First-principles data

[PET-OMat-S (machine-learned potential)] In3GaAs3Sb (R3m): stiffness matrix element C44 = 22.66 GPa, VRH Poisson's ratio = 0.268, estimated Vickers hardness (empirical correlation) = 3.913 GPa, polycrystalline longitudinal sound velocity = 3.926 km s⁻¹, shear sound speed (polycrystalline) = 2.209 km s⁻¹, Debye temperature from elastic constants = 236.2 K
[revPBE0] orthorhombic SnPb₄S₃TeSe (Imm2) (remark: doubtful: the cell and its end members may not have kept one structure): mixing enthalpy with respect to Imm2 Pb₄SnS₃Se₂ and Imm2 Pb₄SnS₃Te₂ = 1.057 meV per atom
[HLE17] monoclinic ordered Ge₀.₁₂₅Si₀.₈₇₅ (Cm): computed smallest direct gap = 1.791 eV
[GGA-PBEsol] orthorhombic WMo₂H₃ (Cmcm): electronic density of states near the Fermi level (within about 0.4 eV) = 0.438 states/eV per atom, G_Hill = 164.2 GPa, isotropic Young's modulus in the Voigt–Reuss–Hill (VRH) scheme = 414.6 GPa, highest Γ-point phonon frequency of the simulation cell = 1089 cm^-1, mixing enthalpy with respect to P63/mmc WH and P63/mmc MoH = -1.623 meV per atom, VRH Poisson's ratio = 0.263